DFT results

1. amorphous In-Ga oxide (In:Ga = 1:2), Ga atom (bonded to 4 O at 1.76 to 1.95 Å), defect-free, quenched sample 4: LAK on r²SCAN geometries (remark: such values missed their lab check; a learned potential made the glass) C_Q (e²qQ/h) of ⁷¹Ga 23.3 MHz